First-principles data

Compound; Symmetry; Theory; Result
PtSnSe4; P2/m, #10; r2SCAN+rVV10; "single-layer ionisation potential 5.76 eV; electron affinity of the monolayer 4.73 eV; monolayer thickness t (top to bottom atomic plane) 3.01 Å; d_interlayer (bulk) 5.78 Å; shortest interlayer contact 3.54 Å"
Pt3TeS8; R-3m, #166; r2SCAN+rVV10; "single-layer ionisation potential 5.36 eV; electron affinity of the monolayer 4.75 eV; monolayer thickness t (top to bottom atomic plane) 2.76 Å; strain ε of the layer when freed from the bulk -0.2 %; d_interlayer (bulk) 5.72 Å; shortest interlayer contact 3.51 Å"
bismuth disulfide; C2/m, #12; r2SCAN+rVV10; "single-layer ionisation potential 5.90 eV; electron affinity of the monolayer 4.12 eV; monolayer thickness t (top to bottom atomic plane) 3.09 Å; d_interlayer (bulk) 4.53 Å; shortest interlayer contact 3.28 Å"
NbSe2ICl; P-1; r2SCAN+rVV10; "single-layer ionisation potential 5.41 eV; electron affinity of the monolayer 4.12 eV; monolayer thickness t (top to bottom atomic plane) 4.36 Å; d_interlayer (bulk) 6.70 Å; shortest interlayer contact 3.60 Å"
vanadium ditelluride; R-3m, #166; r2SCAN+rVV10; "single-layer ionisation potential 5.32 eV; electron affinity of the monolayer 4.97 eV; M_tot (monolayer) 1 μB per formula unit; monolayer thickness t (top to bottom atomic plane) 3.47 Å; d_interlayer (bulk) 6.90 Å; shortest interlayer contact 4.03 Å"
AcH2I; P-3m1; r2SCAN+rVV10; "single-layer ionisation potential 6.69 eV; electron affinity of the monolayer 3.50 eV; monolayer thickness t (top to bottom atomic plane) 8.18 Å; strain ε of the layer when freed from the bulk 0.0 %; d_interlayer (bulk) 11.63 Å; shortest interlayer contact 4.24 Å"
InSnF3; Cmc21, #36; r2SCAN+rVV10; "single-layer ionisation potential 5.73 eV; electron affinity of the monolayer 3.13 eV; monolayer thickness t (top to bottom atomic plane) 5.23 Å; d_interlayer (bulk) 7.80 Å; shortest interlayer contact 3.43 Å"
LiTi2I6; P-1, #2; r2SCAN+U+rVV10; "single-layer ionisation potential 5.39 eV; electron affinity of the monolayer 4.65 eV; monolayer thickness t (top to bottom atomic plane) 3.49 Å; strain ε of the layer when freed from the bulk 0.0 %; d_interlayer (bulk) 6.85 Å; shortest interlayer contact 4.18 Å"
Li2PtBr6; P-31m; r2SCAN+rVV10; "single-layer ionisation potential 7.46 eV; electron affinity of the monolayer 5.16 eV; monolayer thickness t (top to bottom atomic plane) 2.90 Å; strain ε of the layer when freed from the bulk 0.3 %; d_interlayer (bulk) 6.27 Å; shortest interlayer contact 3.93 Å"
ScIBr; P21/m; r2SCAN+rVV10; "single-layer ionisation potential 4.09 eV; electron affinity of the monolayer 3.65 eV; monolayer thickness t (top to bottom atomic plane) 4.18 Å; d_interlayer (bulk) 7.28 Å; shortest interlayer contact 4.01 Å"
PtSnTe4; P2/m, #10; r2SCAN+rVV10; "single-layer ionisation potential 4.99 eV; electron affinity of the monolayer 4.80 eV; monolayer thickness t (top to bottom atomic plane) 3.30 Å; d_interlayer (bulk) 5.83 Å; shortest interlayer contact 3.50 Å"
AgPuCl4; C2/m, #12; r2SCAN+rVV10; "single-layer ionisation potential 6.13 eV; electron affinity of the monolayer 5.02 eV; monolayer thickness t (top to bottom atomic plane) 3.13 Å; d_interlayer (bulk) 5.80 Å; shortest interlayer contact 3.56 Å"
Sb2TeS5; Cmcm; r2SCAN+rVV10; "single-layer ionisation potential 5.85 eV; electron affinity of the monolayer 4.91 eV; monolayer thickness t (top to bottom atomic plane) 5.69 Å; d_interlayer (bulk) 7.19 Å; shortest interlayer contact 3.18 Å"
Na2TcI8; C2/m; r2SCAN+rVV10; "single-layer ionisation potential 6.36 eV; electron affinity of the monolayer 5.08 eV; monolayer thickness t (top to bottom atomic plane) 3.87 Å; d_interlayer (bulk) 5.94 Å; shortest interlayer contact 4.09 Å"
PdPt3S8; R-3m, #166; r2SCAN+rVV10; "single-layer ionisation potential 6.64 eV; electron affinity of the monolayer 5.21 eV; monolayer thickness t (top to bottom atomic plane) 2.50 Å; strain ε of the layer when freed from the bulk -0.2 %; d_interlayer (bulk) 5.52 Å; shortest interlayer contact 3.64 Å"
InSnS3; P-31m, #162; r2SCAN+rVV10; "single-layer ionisation potential 6.09 eV; electron affinity of the monolayer 4.71 eV; monolayer thickness t (top to bottom atomic plane) 3.42 Å; strain ε of the layer when freed from the bulk 0.0 %; d_interlayer (bulk) 6.72 Å; shortest interlayer contact 3.71 Å"
tantalum diselenide; Fmm2, #42; r2SCAN+rVV10; "single-layer ionisation potential 5.69 eV; electron affinity of the monolayer 5.38 eV; monolayer thickness t (top to bottom atomic plane) 3.35 Å; d_interlayer (bulk) 6.58 Å; shortest interlayer contact 3.67 Å"
GaSb3Se6; Cmc21; r2SCAN+rVV10; "single-layer ionisation potential 5.72 eV; electron affinity of the monolayer 4.33 eV; monolayer thickness t (top to bottom atomic plane) 6.57 Å; d_interlayer (bulk) 7.23 Å; shortest interlayer contact 3.54 Å"
MnSn2I6; P-31m; r2SCAN+U+rVV10; "single-layer ionisation potential 5.90 eV; electron affinity of the monolayer 3.39 eV; monolayer thickness t (top to bottom atomic plane) 3.53 Å; strain ε of the layer when freed from the bulk 0.0 %; d_interlayer (bulk) 6.95 Å; shortest interlayer contact 4.16 Å"
TlBr2F; C2/m, #12; r2SCAN+rVV10; "single-layer ionisation potential 7.74 eV; electron affinity of the monolayer 5.37 eV; monolayer thickness t (top to bottom atomic plane) 3.32 Å; d_interlayer (bulk) 6.26 Å; shortest interlayer contact 3.67 Å"
InSnSe3; P-31m, #162; r2SCAN+rVV10; "single-layer ionisation potential 5.96 eV; electron affinity of the monolayer 4.71 eV; monolayer thickness t (top to bottom atomic plane) 3.61 Å; strain ε of the layer when freed from the bulk 0.0 %; d_interlayer (bulk) 6.96 Å; shortest interlayer contact 3.79 Å"
AuS2Br; C2221, #20; r2SCAN+rVV10; "single-layer ionisation potential 6.26 eV; electron affinity of the monolayer 4.96 eV; monolayer thickness t (top to bottom atomic plane) 3.08 Å; d_interlayer (bulk) 5.87 Å; shortest interlayer contact 3.64 Å"
LuTeCl; Pmmn, #59; r2SCAN+rVV10; "single-layer ionisation potential 5.35 eV; electron affinity of the monolayer 3.87 eV; monolayer thickness t (top to bottom atomic plane) 5.58 Å; d_interlayer (bulk) 7.77 Å; shortest interlayer contact 3.88 Å"
BiMo2O7(O3); P21/m, #11; r2SCAN+rVV10; "single-layer ionisation potential 7.27 eV; electron affinity of the monolayer 5.52 eV; M_tot (monolayer) 1 μB per formula unit; monolayer thickness t (top to bottom atomic plane) 5.43 Å; d_interlayer (bulk) 4.99 Å; shortest interlayer contact 2.70 Å"
tin disulfide; R-3m, #166; r2SCAN+rVV10; "single-layer ionisation potential 7.11 eV; electron affinity of the monolayer 5.16 eV; monolayer thickness t (top to bottom atomic plane) 2.93 Å; strain ε of the layer when freed from the bulk -0.2 %; d_interlayer (bulk) 6.02 Å; shortest interlayer contact 3.75 Å"
bismuth telluride; P-3m1, #164; r2SCAN+rVV10; "single-layer ionisation potential 5.64 eV; electron affinity of the monolayer 4.36 eV; monolayer thickness t (top to bottom atomic plane) 7.53 Å; strain ε of the layer when freed from the bulk 0.0 %; d_interlayer (bulk) 10.75 Å; shortest interlayer contact 4.08 Å"
thallium selenite; C2/m, #12; r2SCAN+rVV10; "single-layer ionisation potential 5.46 eV; electron affinity of the monolayer 1.69 eV; monolayer thickness t (top to bottom atomic plane) 5.06 Å; d_interlayer (bulk) 5.74 Å; shortest interlayer contact 2.84 Å"
PtSnS4; P2/m, #10; r2SCAN+rVV10; "single-layer ionisation potential 6.40 eV; electron affinity of the monolayer 4.96 eV; monolayer thickness t (top to bottom atomic plane) 2.81 Å; d_interlayer (bulk) 5.59 Å; shortest interlayer contact 3.48 Å"
AuSeO3; P-1, #2; r2SCAN+rVV10; "single-layer ionisation potential 5.87 eV; electron affinity of the monolayer 4.52 eV; monolayer thickness t (top to bottom atomic plane) 4.10 Å; d_interlayer (bulk) 4.69 Å; shortest interlayer contact 2.67 Å"
NaUO3Cl; P21/m, #11; r2SCAN+rVV10; "single-layer ionisation potential 7.79 eV; electron affinity of the monolayer 5.51 eV; monolayer thickness t (top to bottom atomic plane) 6.65 Å; d_interlayer (bulk) 8.65 Å; shortest interlayer contact 3.29 Å"
Tl2InAlS4; Pmn21, #31; r2SCAN+rVV10; "single-layer ionisation potential 5.49 eV; electron affinity of the monolayer 3.12 eV; monolayer thickness t (top to bottom atomic plane) 6.42 Å; strain ε of the layer when freed from the bulk 0.2 %; d_interlayer (bulk) 9.30 Å; shortest interlayer contact 3.63 Å"
PuS2Br2; C2/m; r2SCAN+rVV10; "single-layer ionisation potential 6.53 eV; electron affinity of the monolayer 5.79 eV; M_tot (monolayer) 4 μB per formula unit; monolayer thickness t (top to bottom atomic plane) 4.04 Å; d_interlayer (bulk) 6.48 Å; shortest interlayer contact 3.60 Å"